Computed values

Crystal  System  Theory  Calculated VBM–CBM gap [eV]
silicon nitride  (0001)-cut slab, thickness ≈ 7 Å, As substituted for the outermost N  HSE06@PBE  1.95